1. ZrMn2Se4 (space group #65): r2SCAN+rVV10 largest local moment 4.33 μB, magnetization 0.00 T, E(lowest non-FM order) − E(FM) -78 meV per magnetic atom
2. Tl5AsS4 (space group Cm): DFT-PBEsol E_f -0.27 eV atom⁻¹
3. KBaAu3Sb2 (space group R-3m), no spin: r2SCAN+rVV10 atomic volume 30.6 Å^3/atom
4. Ba2LaGaS5 (space group Ima2): hybrid DFT (HSE06) calculated E_gap 2.93 eV
5. Os2GdB2 (space group #70): DFT-PBE bulk modulus K 197 GPa
6. BaMgZnSb2 (space group I-4m2): hybrid DFT (HSE06) calculated E_gap 0.51 eV
7. BeLiBr3 (space group #36): DFT-PBE atomic volume 26.7 Å^3/atom
8. Mn2BaO4 (space group #40): a learned potential, which relaxed it where DFT didn't V (MLIP-relaxed) 12.92 Å^3/atom, ΔE_f (MLIP-only relaxation) -2.333 eV atom⁻¹, ΔE_hull from MLFF-only structural relaxation 84 meV atom⁻¹
9. YLiSF2 (space group #99): DFT (r2SCAN) ρ 3.56 g/cc, energy above the convex hull of competing phases 26 meV atom⁻¹, E_coh per atom 5.34 eV atom⁻¹
10. Ta3C2N (space group #194): DFT-PBE atomic volume 11.1 Å^3/atom
11. Ni2USi2 (space group #139): DFT (r2SCAN) ρ 9.15 g/cc, energy above the convex hull of competing phases -98 meV atom⁻¹, E_coh per atom 5.52 eV atom⁻¹, DOS at E_F 0.56 per eV per atom
12. TaCrBa2O6 (space group #225): DFT (r2SCAN) E_f -3.12 eV atom⁻¹